Computed values

MoSeTe [P-3m1, no. 164], sheet, 1L by PBE+D3(BJ) -> cleaving energy 0.58 J/m²
LaOI [P4/nmm, no. 129], sheet, 1L by PBE+D3(BJ) -> cleaving energy 0.32 J/m²
Sn2GeSSe5 [Cm, no. 8], sheet, number of layers: 2 by PET-OMat-S+D3(BJ) (machine-learned potential) -> cleaving energy 0.38 J/m²
AlOF [Pmmn, no. 59], sheet, number of layers: 2 by PET-OMat-S+D3(BJ) (machine-learned potential) -> cleaving energy 0.38 J/m²
2H-SnS2 [P-3m1, no. 164], sheet, number of layers: 4 by PET-OMat-S+D3(BJ) (machine-learned potential) -> cleaving energy 0.33 J/m²
GeC [Imm2], sheet, 2 layers by rev-vdW-DF2 (remark: doubtful) -> cleaving energy 0.21 J/m²
InGaS2 [P63mc, no. 186], sheet, number of layers: 3 by PBE+D3(BJ) -> cleaving energy 0.30 J/m²
In5GaSe6 [Cm, no. 8], sheet, 1L by PET-OMAD-S+D3(BJ) (machine-learned potential) -> cleaving energy 0.49 J/m²
BiSbSeTe2 [C2/m, no. 12], sheet, 1L by PBEsol+D3(BJ) -> cleaving energy 0.74 J/m²
ZrSSe [P3m1, no. 156], sheet, number of layers: 5 by PBE+D3(BJ) -> cleaving energy 0.47 J/m²
HfSTe [C2/m], sheet, 2 layers by PBE+D3(BJ) -> cleaving energy 0.44 J/m²
C [R-3m, no. 166], sheet, 1L by DFT (LDA) -> cleaving energy 0.11 J/m²
Ge2SSe [Pmc21, no. 26], sheet, number of layers: 2 by rev-vdW-DF2 (remark: doubtful) -> cleaving energy 0.49 J/m²
AlCl3 [C2/m, no. 12], sheet, 1L by PET-OMat-S+D3(BJ) (machine-learned potential) -> cleaving energy 0.19 J/m²
WMoTe4 [Cm, no. 8], sheet, number of layers: 3 by r2SCAN+rVV10 -> cleaving energy 0.36 J/m²
TaNbS4 [Cm, no. 8], sheet, number of layers: 2 by PBE+D3(BJ) -> cleaving energy 0.58 J/m²